Calculated properties

## α-cristobalite SiO2(101) slab bearing 4.9 single silanols (≡Si-OH) per square nanometer of surface, band of the antisymmetric deformation of CH3 bonded to N (12 modes per cell) at the reacting site after the step O-H* + HfCp(NMe2)3 → O-Hf(NMe2)3* + CpH, slab model with a cell area of 1.6 nm²
DFT-PBEsol results
remark: such values missed their lab check in r2SCAN+rVV10; the product may have lower forms
intensity-weighted harmonic frequency ΣI_iω_i/ΣI_i: 1412 cm-1